DFT (r2SCAN) predicts that CaZn<sub>2</sub>As<sub>2</sub>(10-12) (P-3m1) has a surface energy per unit area of 0.7 J m-2.
DFT (r2SCAN) predicts that Fe<sub>5</sub>Co (P-3m1) has a cell volume per atom of 12 Å³/atom.
r2SCAN+U gives Mg<sub>2</sub>VF<sub>6</sub> (P4<sub>2</sub>/mnm) a theoretical smallest direct band-gap energy E<sub>g</sub>,dir of 2.87 eV.
BSE on r2SCAN predicts that Si<sub>2</sub>(CN<sub>2</sub>)N<sub>2</sub> (Aea2) has a linear dichroism in N K-edge XAS of 5.51 Mb and a BSE core-exciton binding energy of the first N K-edge peak of 3.1 eV.
DFT (r2SCAN) predicts that Mg<sub>4</sub>CdSe<sub>5</sub> (Cmc2<sub>1</sub>) has an E<sub>f</sub> of -1.3 eV per atom.
r2SCANh, of the electrons alone, at long wavelengths gives Ti<sub>3</sub>SnO<sub>8</sub> (P2/m) a linear birefringence of 0.241 and a refractive index of 2.362.
DFT (r2SCAN) predicts that RhZn<sub>4</sub> (I4/m) has an E<sub>f</sub> of -0.3 eV per atom.
DFT (r2SCAN) gives InAlP<sub>2</sub> (P-4m2) a compression modulus of 79 GPa.
G0W0 from r2SCAN gives Th2Zn2Te (R-3m) a G0W0 electron lifetime at 2 eV of 8.2 fs, a hot-electron inelastic mean free path at 2 eV calculated with G0W0 of 0.9 nm, a hot-electron inelastic mean free path at 5 eV calculated with G0W0 of 0.3 nm, a hot-hole lifetime at 2 eV (G0W0) of 2.1 fs and a hot-hole inelastic mean free path λ<sub>h</sub> at 2 eV from one-shot GW of 1.02 nm.
Meep, on r2SCAN gives CoAl<sub>6</sub>Si<sub>2</sub> (P-62m) an ER of the wire-grid polarizer (WGP) at 193 nm of 9.6 dB and a wire-grid transmission for the passed polarisation at 193 nm of 29 %.
r2SCAN+rVV10 predicts that the (100) surface of AlF3 (Pm-3m) has a surface energy per unit area of 1.1 J m-2.
r2SCAN+U+rVV10 predicts that Ge2Te3 (P-31m) has a crystal density of 5.95 g cm⁻³, an energy above the lowest-energy combination of other phases of 19 meV atom⁻¹ and a total density of states (TDOS) at E<sub>F</sub> of 0.39 per eV per atom.
DFT (r2SCAN) predicts that ThRe₂SiC (Cmcm) has a magnetic moment of 0.0 Bohr magnetons per atom.
r2SCAN with the gap of HSE06, with independent particles gives Y<sub>4</sub>Ga<sub>2</sub>O<sub>9</sub> (P2<sub>1</sub>/c) a highest principal refractive index n<sub>max</sub> (450 nm) of 1.91.
DFT (r2SCAN) gives Nd<sub>2</sub>Hg<sub>5</sub> (Ibam) an elastic shear modulus of 21 GPa and a Young's modulus of 56 GPa.
Boltzmann equation in r2SCAN+U, with Mg's mass set to 58.7 gives Cu<sub>2</sub>MgSiO<sub>5</sub> (C2/m) (temperature: 300, mass of: Mg, mass: 58.7) (remark: without scattering by spins) an average lattice thermal conductivity at 300 K (BTE, r2SCAN+U) with the atomic mass of one element changed of 6.35 W m-1 K-1, a κ<sub>L</sub> along the highest-κ<sub>L</sub> direction with one element's mass modified (BTE, r²SCAN+U, 300 K) of 9.63 W m-1 K-1, a lowest directional κ<sub>L</sub> at 300 K (r2SCAN+U, phonon BTE, one element's mass altered) of 3.94 W m-1 K-1, a max/min anisotropy of κ<sub>lat</sub> at 300 K from the r2SCAN+U phonon BTE with mass substitution on one element of 2.45, an average isotopically pure lattice thermal conductivity at 300 K (BTE, r2SCAN+U, atomic mass of one element modified) of 6.40 W m-1 K-1 and an a-axis lattice thermal conductivity at 300 K (BTE, r2SCAN+U, atomic mass of one element modified) of 6.44 W m-1 K-1.